## S_O near the a-HfO2/monolayer MoS2 interface, 0.9 Å into the amorphous HfO2 from interface 2, at a site bonded to 3 Hf
HSE06+D3(BJ) results
remark: one site in one model; one charge is only metastable; includes a wider rearrangement of the stack; not converged with the cell's size; an unsure charge correction; this method missed its lab check
transition level above valence band of monolayer MoS2 (+6/+4): 2.15 eV
transition level below conduction band of monolayer MoS2 (+6/+4): -0.03 eV
transition level above valence band of amorphous HfO2 (+6/+4): 3.05 eV
transition level below conduction band of amorphous HfO2 (+6/+4): 2.50 eV